Simulation summary

Within DFT (r2SCAN), Mg3RhPt2 (P-3m1, no. 164) is found to have an unscreened free-carrier plasma energy ħω_p of 5.60 eV, a minimum Drude plasma frequency over polarization directions of 5.49 eV, a lowest-energy plasmon of 15.74 eV, a −Re(ε)/Im(ε) at a wavelength of 633 nm of 0.62, a total solar absorptance of an opaque surface of 33 % and a T_vis of a 10 nm film of 27 %.
Within DFT (r2SCAN), Ti3Zn (I4/mmm) is found to have a N(EF) of 0.87 per eV per atom.
Within r2SCAN+rVV10, RbNa3Tl2I6 (C2/m) is found to have an occupied I 5p band centre relative to the VBM of -1.47 eV.
Pd2PtCd (Cmmm, no. 65) was studied in DFT (r2SCAN), where its imaginary part of the dielectric constant due to interband transitions at 0.5 eV equals 77, its imaginary part of the dielectric constant due to interband transitions at 0.75 eV equals 49, its imaginary part of the dielectric constant due to interband transitions at 1 eV equals 32, its imaginary part of the dielectric constant due to interband transitions at 1.25 eV equals 25, its imaginary part of the dielectric constant due to interband transitions at 1.5 eV equals 23 and its imaginary part of the dielectric constant due to interband transitions at 2 eV equals 16.
Within r2SCAN+U, Fe2OF3 (Imma) is found to have a 44 component of the elastic stiffness tensor in Voigt notation of 20.9 GPa, a 55 component of the elastic stiffness tensor in Voigt notation of 40.5 GPa and a 66 component of the elastic stiffness tensor in Voigt notation of 60.0 GPa.
Cs2AgAuBr2Cl4 (I4/mmm) was studied in r2SCAN + SOC, where its r2SCAN band gap with spin-orbit coupling equals 0.49 eV.
Within r2SCAN+rVV10, Rb2TlTeSe (P21/m) is found to have a DOS(EF) (with SOC) of 0.12 per eV per atom.
Within DFT (r2SCAN), Li2CeNdO2Te2 (P4mm) is found to have an electron DOS mass mde of 7.0 m_e, a conduction-band effective DOS at 300 K of 4.6e+20 cm^-3, a gap to the next-higher conduction band in the same spin channel of 0.00 eV, a hole DOS effective mass of 17 m_e, a Nv at 300 K of 1.7e+21 cm^-3 and a ΔE to next VB (same spin) of 0.01 eV.